Calculated properties

Within PET-OMat-S+D3(BJ) (machine-learned potential), rhombohedral Cd<sub>2</sub>AsI in R3m is found to have an elastic stiffness constant C<sub>44</sub> of 1.52 GPa, a Hill-averaged Poisson ratio of 0.381, a longitudinal wave speed c<sub>L</sub> in a polycrystal of 2.532 km s⁻¹, a S-wave velocity of the polycrystalline material of 1.109 km s⁻¹ and a Debye temperature from elastic constants of 116.2 K. monoclinic Zr<sub>4</sub>S<sub>2</sub>SeTe<sub>5</sub> in Pm (on the lattice of Mo4S2SeTe5) was studied in r2SCAN+rVV10 (remark: doubtful), where its N(E) within ~0.4 eV of E<sub>F</sub> equals 0.782 states/eV per atom. CsCl-type AuZn was studied in PBEsol, where its lattice constant a equals 3.129 Å, its mass density equals 14.22 g/cc, its average nearest-neighbor distance equals 2.710 Å, its shortest Zn–neighbor distance in the first coordination shell equals 2.710 Å and its largest Zn–ligand distance in the first coordination shell equals 2.710 Å. Experimentally, it has a = 3.152 Å (CsCl type (B2)). cubic SrTiO<sub>3</sub> in Pm-3m (-1.5% uniaxial strain along [001]) was studied in B3LYP, where its calculated smallest direct gap equals 3.910 eV. In the lab, unstrained SrTiO3 (cubic perovskite, Pm-3m) shows a smallest direct gap of 3.75 eV (Γ-Γ). Within PBE, brookite TiO2 in Pbca (-1.5% uniaxial strain along [010], other dimensions held) is found to have an average nearest-neighbor distance of 1.882 Å, a shortest Ti–neighbor distance in the first coordination shell of 1.863 Å and a largest Ti–ligand distance in the first coordination shell of 2.076 Å. Within SevenNet-l3i5 (machine-learned potential), hexagonal Co<sub>2</sub>RhNiP<sub>2</sub> in P-62m (remark: without LO-TO splitting) is found to have an ω<sub>max</sub>(Γ) of 462 cm-1. CaMg2Sb2 in P-3m1 was studied in PBE+D3, where its calculated smallest direct gap equals 1.361 eV. orthorhombic LiCuO in Cmme was studied in PBE, where its calculated band gap equals 1.15 eV. tetragonal K<sub>2</sub>MnCoF<sub>6</sub> in P4/mmm (+0.8% uniaxial strain along [100]) was studied in LDA (remark: not the ground state), where its calculated band gap equals 0.00 eV. trigonal MoVTe<sub>2</sub>Se<sub>2</sub> in P3m1 (+0.5% biaxial strain in the (0001) plane) was studied in rev-vdW-DF2, where its N(E) within ~0.2 eV of E<sub>F</sub> equals 0.296 states/eV per atom, its spin polarization around the Fermi energy equals -39.24 %, its largest single-site spin moment (m<sub>max</sub>) equals 0.784 μB, its E(ε) − E(0) equals 0.586 meV/atom and its mean in-plane normal stress in the tension-positive convention equals 0.782 GPa. SnGeSi2O8 in Pm was studied in GW (G0W0@PBE), where its calculated smallest direct gap equals 4.156 eV. orthorhombic Ti<sub>2</sub>ZrNbGe<sub>2</sub>Si<sub>6</sub> in C222 (-0.8% biaxial strain in the (010) plane) was studied in PBEsol, where its N(E) within ~0.4 eV of E<sub>F</sub> equals 0.295 states/eV per atom, its E(ε) − E(0) equals 1.867 meV/atom and its mean in-plane normal stress in the tension-positive convention equals -2.545 GPa. Within r2SCAN+D3(BJ)-ATM, tetragonal Ag<sub>3</sub>In<sub>4</sub> in I4/mmm (+1.5% uniaxial strain along [001]) is found to have a N(E) within ~0.2 eV of E<sub>F</sub> of 0.345 states/eV per atom, an E(ε) − E(0) of 0.224 meV/atom and a stress along the uniaxial loading direction (positive for tension) of 0.166 GPa. tetragonal CoCu in I4<sub>1</sub>/amd was studied in vdW-DF-cx, where its magnetization M equals 0.80 μ_B/atom. Within PET-OMAD-S (machine-learned potential), Lu2Sc3N5 in Immm is found to have a formation energy per atom of -1.90 eV per atom. As1 Cl3 I3 Sb1 in P3, #143 was studied in PBE+D3(BJ), where its calculated band gap equals 2.41 eV. tetragonal KPd<sub>2</sub>As<sub>2</sub> in P4/mmm was studied in LDA, where its N(E) within ~0.2 eV of E<sub>F</sub> equals 0.643 states/eV per atom. Within PBEsol, cubic AuSn<sub>2</sub> in Fm-3m (on the lattice of IrSn2) is found to have a calculated band gap of 0.00 eV. As measured, unstrained AuSn2 (Pbca) has a band gap of 0 eV (a metal, no gap). Within CHGNet 0.3.0 (machine-learned potential), a 2D form of BiSbSTe<sub>2</sub> (-0.5% biaxial strain in its plane) is found to have an E(ε) − E(0) of 0.111 meV/atom and a mean in-plane 2D stress (positive = tensile) of -0.113 N/m. Within MACE-MPA-0 (machine-learned potential), tetragonal GaGeSbSe<sub>4</sub> in I-4m2 is found to have a formation energy per atom of -0.22 eV per atom. Within PBE+U, Li4MnTe3O12 in P2 is found to have a V/N of 11.4 Å³ per atom. Al6PAs3Sb2 in Cm (at 4 GPa) was studied in PBE, where its V/N equals 23.7 Å³ per atom. Within rev-vdW-DF2, orthorhombic TiSiTe<sub>2</sub> in Pmm2 is found to have a formation energy per atom of -0.20 eV per atom. Within r²SCAN, δ-TiH<sub>2</sub> (-2.4% uniaxial strain along [111]) is found to have a N(E) within ~0.2 eV of E<sub>F</sub> of 0.447 states/eV per atom, an average v<sub>F</sub> of 2.184 10⁵ m/s, an E(ε) − E(0) of -1.972 meV/atom and a stress along the uniaxial loading direction (positive for tension) of 1.110 GPa.